RbKCdSn (Pmmn) | r2SCAN | formation energy -0.3 eV/atom
Cu₃Au₃Ta₂Se₈ (R3m) | HSE06 | formation energy -0.5 eV/atom